First-principles data

When a surface O atom (bonded to Si, and to Al of the adsorbate; 0.3 Å below the adsorbate-free surface's top heavy atom) beside the adsorbed product of the step O-H* + AlMe2Cl → O-AlMeCl* + CH4 on hydroxylated α-cristobalite SiO2(101) (single silanols, 4.9 OH/nm²) (0.61 nm⁻² coverage) is calculated with r2SCAN+rVV10 (remark: the product may have lower forms), the bond length O-Si is 1.59 Å and the bond length O-Al (to the adsorbate) is 1.73 Å.